DFT results

With r2SCAN+rVV10, we obtain for a neutral Pb atom on Si's site in clean Si(001)-2×1, strained by +1.5% in its plane (2.44 nm² cell) a mean Pb–host bond length with Pb in the top atomic layer of 2.79 angstrom, a ⟨d(Pb–host)⟩ for Pb in atomic layer 2 of 2.68 angstrom, a mean bond length of Pb to its host neighbors in the third layer, inter-row site of 2.63 angstrom, a ⟨d(Pb–host)⟩, layer 4, between dimer rows of 2.62 angstrom, an average Pb bond length to host neighbours, layer 4 (under a dimer row) of 2.60 angstrom and a mean Pb-host bond distance (Pb in the 6th atomic layer) of 2.59 angstrom.